{"formula": "trigonal LiEuPd₂As₂", "sg": "P3̄m1, trigonal", "xc": "DFT (r2SCAN)", "atomic volume [Å^3/atom]": 18}
{"formula": "monoclinic PbPu₂O₆", "sg": "C2/m, monoclinic", "xc": "DFT (r2SCAN)", "atomic volume [Å^3/atom]": 17}
{"formula": "rhombohedral SrLa₂Ir", "sg": "R3m, rhombohedral", "xc": "DFT (r2SCAN)", "atomic volume [Å^3/atom]": 40}
{"formula": "orthorhombic Ca₂PdGa₃", "sg": "Fmmm, orthorhombic", "xc": "DFT (r2SCAN)", "atomic volume [Å^3/atom]": 21}